Formula  Space group  System  Theory  Remark  Result  experimental value
Ni  Fm-3m  -  LDA  -  electronic DOS in a window of about ±0.4 eV centered on the Fermi energy 1.550 states/eV per atom; spin polarization near the Fermi level -58.62 %; maximum local spin moment 0.610 μB  ordered moment 0.6 μB (fcc, for Ni, 0 K, neutron diffraction)
Sr$_{2}$PrSbO$_{6}$  Fm-3m  -  PBEsol  -  cell volume per atom 15.1 Å³/atom  -
HfSiC$_{2}$ (11-20)  R3m  slab thickness = 6.6 Å  RPBE  doubtful: it includes the strain energy of another functional's geometry  surface energy γ 1.30 J/m²  -
α-Co$_{2}$Si (010)  -  slab thickness = 7.4 Å  PBE  -  total magnetic moment per atom 0.55 μ_B/atom  -